Crystal  Symmetry  Case  Theory  Remark  Substitution energy [eV]
AlPtMo₃Nb₃  R3, No. 146  Zn dopant on an Al site (Zn_Al), 1 of 4 replaced  HSE06  -  1.11
Zr₃CaN₄  P6₃/mmc, No. 194  Hf dopant on a Zr site (Hf_Zr) (site 2 of 2), 1 of 18 replaced  r2SCAN+SOC  doubtful: it includes the strain energy of another functional's geometry  -0.08
1T-niobium disulfide  -  vanadium dopant on a Nb site, 1 of 9 replaced  r2SCAN+D3(BJ)  -  0.20
alpha-tantalum hemicarbide  P3̄m1, No. 164  Lu dopant on a Ta site (Lu_Ta), 1 of 18 replaced  r2SCAN  -  1.18
Mn5Si3-type Zr₅Si₃  -  Ca dopant on a Zr site (Ca_Zr) (15-fold site), 1 of 20 replaced  SOGGA11  doubtful: it includes the strain energy of another functional's geometry  1.29
Al₂In₂BAs₅  R3m, No. 160  Pb dopant on an In site (Pb_In) (site 2 of 2), 1 of 8 replaced  PBEsol  -  1.26
ordered Sn₀.₄Ge₀.₆  C2/m, No. 12  B dopant on a Ge site (B_Ge) (site 2 of 3), 1 of 18 replaced  PBEsol  -  1.43
Ge₃Sb₂SeTe₅  P1, No. 1  Bi dopant on a Ge site (Bi_Ge) (site 2 of 3), 1 of 9 replaced  BEEF-vdW  doubtful: it includes the strain energy of another functional's geometry  -0.07
BiIO₄  Pca2₁, No. 29  P dopant on an O site (P_O) (site 2 of 4), 1 of 16 replaced  r2SCAN+D3(BJ)  -  4.64
InTi₃N  R3̄m, No. 166  Bi dopant on a Ti site (Bi_Ti), 1 of 21 replaced  GAM  doubtful: it includes the strain energy of another functional's geometry  3.41
Cu₂BaP₂  Cmme, No. 67  As dopant on a P site (As_P) (4-fold site), 1 of 12 replaced  vdW-DF2  doubtful: it includes the strain energy of another functional's geometry  0.04
AgKCsSb  P2₁/m, No. 11  Si dopant on a Sb site (Si_Sb), 1 of 8 replaced  r2SCAN  -  2.27
Ni3Ti-type Pt₃Ti  -  Bi dopant on a Ti site (Bi_Ti) (site 2 of 2), 1 of 12 replaced  TM  doubtful: it includes the strain energy of another functional's geometry  3.52
Rh₆SrSb₃As  P6̄m2, No. 187  Pt dopant on a Rh site (Pt_Rh) (11-fold site), 1 of 18 replaced  HSE06  -  0.49
GaFe₆V  P4/mmm, No. 123  Al dopant on a Ga site (Al_Ga), 1 of 4 replaced  PBEsol  doubtful  -0.38
Ti₂ZrN₄  Cmcm, No. 63  C dopant on a N site (C_N) (next to 2 Ti and 2 Zr), 1 of 24 replaced  HSE06  doubtful: it includes the strain energy of another functional's geometry  4.41
GaIn₂P₃  Pmn2₁, No. 31  Zn dopant on a Ga site (Zn_Ga), 1 of 4 replaced  r2SCAN  -  0.98
chalcopyrite copper gallium diselenide  I4̄2d, No. 122  Zn dopant on a Cu site (Zn_Cu), 1 of 10 replaced  r2SCAN+rVV10  doubtful: it includes the strain energy of another functional's geometry  0.60
A15 PdTi₃  -  Ag dopant on a Pd site (Ag_Pd), 1 of 8 replaced  PET-OMAD-S (machine-learned potential)  -  1.47
Cu2ZnSnS4  I-42m  Lu substituting for Sn, 1 in 4  HSE06  doubtful: it includes the strain energy of another functional's geometry  -2.50
orthorhombic Pt₃Si  -  Sb dopant on a Si site (Sb_Si), 1 of 8 replaced  PBEsol  -  2.07
NiRhCa₂Ge₂  P4̄m2, No. 115  Fe dopant on a Rh site (Fe_Rh), 1 of 4 replaced  HSE06  doubtful: it includes the strain energy of another functional's geometry  0.44
Sc5In2Al  Fmmm  Si substituting for Al, 1 in 4  r2SCAN  -  -0.26
CeMn4Cu3O12  Im-3  Li substituting for Cu, 1 in 6  r2SCAN  doubtful: it includes the strain energy of another functional's geometry  -2.62
Ta6Mo  I4/mmm  V substituting for Ta (site 2 of 3), 1 in 30  HSE06  -  0.11
Cu2CdSnS2Se2  Fmm2  Ga substituting for Sn, 1 in 4  optB86b-vdW  doubtful: it includes the strain energy of another functional's geometry  -0.52
Al₃GaSc₂N₆  P4mm, No. 99  Co dopant on an Al site (Co_Al) (site 3 of 3), 1 of 12 replaced  PET-OMat-S (machine-learned potential)  -  3.31
AlNb₂Sb₃  P4̄m2, No. 115  Si dopant on a Sb site (Si_Sb) (8-fold site), 1 of 24 replaced  PBEsol  -  -0.74
AlZn₄Cu₄  I4/mmm, No. 139  Hg dopant on a Zn site (Hg_Zn), 1 of 12 replaced  SCAN+rVV10  doubtful: it includes the strain energy of another functional's geometry  0.85
orthorhombic silver aluminate  -  H dopant on an O site (H_O) (2-fold site), 1 of 16 replaced  MACE-MPA-0+D3(BJ) (machine-learned potential)  -  4.34
TiGeN₂O  Cc, No. 9  Ga dopant on a Ge site (Ga_Ge), 1 of 6 replaced  HSE06  -  1.44
stannite silver zinc tin sulfide  -  Cd dopant on an Ag site (Cd_Ag), 1 of 8 replaced  SCAN+rVV10  doubtful: it includes the strain energy of another functional's geometry  -0.22